monoclinic ZrO2 (P21/c), La on Zr's site, charge 0, spin 1/2, about C1 symmetry, nucleus: Zr with 7 O at 2.01 to 2.34 Å, 2.12 Å from the atom with the most spin by r²SCAN on HSE06 geometries (remark: a lower, rearranged state exists) -> CQ(⁹¹Zr) -43.6 MHz, ∫(ρ↑ − ρ↓) dV over the atom's Voronoi cell -0.013 electrons
monoclinic ordered Hf₀.₅Zr₀.₅O₂ (Pc), Fe dopant on a Hf site (Fe_{Hf}), polar orthorhombic phase, Hf and Zr in alternate (001) planes, charge 0, spin 3, about C1 symmetry, nucleus: Zr with 7 O at 2.02 to 2.29 Å, 3.69 Å from the atom with the most spin by DD-PBE0 on HSE06 geometries (remark: not checked against measurements; a lower, rearranged state exists) -> CQ(⁹¹Zr) 21.8 MHz